Compound	Case	Method	Remark	Result
scission of surface-bound RuH(PF2)2(PF3) into surface-bound RuH(PF2)(PF3) and PF2 on Ru(0001)	-	RPBE//rev-vdW-DF2	an earlier saddle may be higher	activation barrier from the adsorbed reactant 0.69 eV
the reaction MoOBr* → MoBr* + O* on Si-terminated tetragonal MoSi2(112)	-	optB88-vdW//rev-vdW-DF2	the same calculation in rev-vdW-DF2 missed its lab check	activation barrier from the adsorbed reactant 0.99 eV
reaction Mo((CH3)3CN)2Cl2* → Mo(CH3C(CH2)(CH3)N)((CH3)3CN)Cl2* + H* on Mo(110) precovered with 6.8 N per nm²	simulation cell of 1.75 nm² in the surface plane	optB88-vdW//rev-vdW-DF2	the same calculation in rev-vdW-DF2 missed its lab check on clean surfaces' barriers; the surface itself rearranges; the layer rearranges into a higher form than its reference, and a lower one may exist; it may split as it lands	activation barrier from the adsorbed reactant 1.12 eV
reaction Rh(C2H4)2(Cp)* → Rh(C2H4)(Cp)* + C2H4* on Rh(111) precovered with 10.2 O per nm²	simulation cell of 1.57 nm² in the surface plane	r²SCAN+rVV10//rev-vdW-DF2	the same calculation in rev-vdW-DF2 missed its lab check on clean surfaces' barriers; includes a transfer of charge that depends on the cell, and is probably overstated; the slab's lower magnetic state isn't used	activation barrier from the adsorbed reactant 0.46 eV
reaction Ni(CH3CH(CH2)CH3)(tmeda)Cl* → Ni(CH3C(CH2)CH3)(tmeda)Cl* + H* on Al/Ni-terminated NiAl(110)	tmeda: tetramethylethylenediamine	r²SCAN+rVV10//rev-vdW-DF2	the same calculation in rev-vdW-DF2 missed its lab check	activation barrier from the adsorbed reactant 1.36 eV
surface step TiF(ads) → Ti(ads) + F(ads) on C54-phase TiSi2(111) with Si termination	-	r²SCAN+rVV10//rev-vdW-DF2	the same calculation in rev-vdW-DF2 missed its lab check	activation barrier from the adsorbed reactant 0.99 eV
the reaction cyclo[CCH2CH2CHCHCH2CH2CH]* → cyclo[CCH2CH2CHCCH2CH2CH]* + H* on Ir(111)	-	r²SCAN+rVV10//rev-vdW-DF2	the same calculation in rev-vdW-DF2 missed its lab check	activation barrier from the adsorbed reactant 0.07 eV
*CH3OH → *CH3O + *H on the Co/Si-terminated CoSi2(110) facet	-	rev-vdW-DF2	this method missed its lab check	activation barrier from the adsorbed reactant 0.45 eV; energy of the transition state relative to the gas-phase reactant -0.22 eV
the reaction SiH2N(CH3)2* → N(CH3)2* + SiH2* on W(110)	-	RPBE//rev-vdW-DF2	-	activation barrier from the adsorbed reactant 0.33 eV
H-transfer step from adsorbed CH2NH to the Cu(111) surface, CH2NH* → CHNH* + H*	-	optB88-vdW//rev-vdW-DF2	the same calculation in rev-vdW-DF2 missed its lab check	activation barrier from the adsorbed reactant 1.25 eV; energy of the transition state relative to the gas-phase reactant 0.49 eV
acac ligand loss from Al(C2H5)(acac)* to give Al(C2H5)* and acac* on RhAl(110) with Al/Rh termination	acac: acetylacetonate	r²SCAN+rVV10//rev-vdW-DF2	the same calculation in rev-vdW-DF2 missed its lab check; the surface itself rearranges; DFT didn't follow the whole path	activation barrier from the adsorbed reactant 1.42 eV
*SiFN(CH3)2 → *SiN(CH3)2 + *F on the Ni/Si-terminated NiSi(111) facet	-	rev-vdW-DF2	this method missed its lab check; the surface itself rearranges	activation barrier from the adsorbed reactant 0.95 eV